## Mn2FeNbO6 (R3)
r2SCAN+U results
magnetization M: 0.00 μB/atom

## Rb2MoF6 (P-3m1)
r2SCAN+U results
magnetization M: 0.22 μB/atom

## CsNiPaS3 (P21/m)
r2SCAN+rVV10 results
magnetization M: 0.01 μB/atom

## C12H24CuN10O8 (P-1)
r2SCAN+rVV10 results
magnetization M: 0.02 μB/atom